Simulation summary

| compound | functional | P–F distance in the transition state, breaking bond [angstrom] | abs(ν_imag) at the TS, rigid slab [1/cm] | net Bader charge of the adsorbate at the transition state [e] | ZPVE correction to the forward barrier height [eV] |
|---|---|---|---|---|---|
| PF2O(a) → PFO(a) + F(a) on the Pt(111) facet | rev-vdW-DF2 | 2.35 | 120 | -0.36 | -0.05 |